First-principles data

- Ta2NbIr in Ama2, no. 40: r2SCAN meta-GGA Bader partial charge averaged over Ta sites 0.76 e, Bader partial charge averaged over Nb sites 0.79 e, Bader partial charge averaged over Ir sites -2.31 e
- LiCa2PuO6 in P21/c, no. 14: r2SCAN meta-GGA electron effective mass m* along a direction tilted 4° from the reciprocal axis a* 7.0 m_0, me*[010] 8.5 m_0, effective mass of electrons at an angle of 4° to the crystallographic c axis 10 m_0
- Ni8Pt in I4/mmm: r2SCAN meta-GGA volume-normalised absorption cross-section of a small spherical particle in water over 400–700 nm 13 μm²/μm³, volume-normalised absorption cross-section of a small spherical particle in water over 700–1350 nm 3.3 μm²/μm³
- C14H28CuN2O12S2 in P-1, no. 2: HSE06 hybrid DFT theoretical band gap 3.51 eV
- CoGeTe3 in R-3, no. 148: r2SCAN+rVV10 bandgap pressure coefficient αP -245 meV/GPa, theoretical dE_g/d ln V 6.47 eV, theoretical direct-gap volume deformation potential aV 3.37 eV, bulk modulus 26.4 GPa
- Rb3Cu2PdF9 in P-3m1, no. 164: r2SCAN meta-GGA net magnetic moment μ 0.00 μ_B/atom
- CaMgPt2Ga in I-4m2, no. 119: r2SCAN meta-GGA Bader partial charge averaged over Ca sites 1.46 e, Bader partial charge averaged over Mg sites 1.59 e, Bader partial charge averaged over Pt sites -1.67 e, Bader partial charge averaged over Ga sites 0.30 e
- ZrNbB2 in Amm2: r2SCAN meta-GGA PDOS(EF) of zirconium 4d orbitals per eV per atom of Zr 0.53, PDOS(EF) of niobium 4d orbitals per eV per atom of Nb 0.64, PDOS(EF) of boron 2p orbitals per eV per atom of B 0.075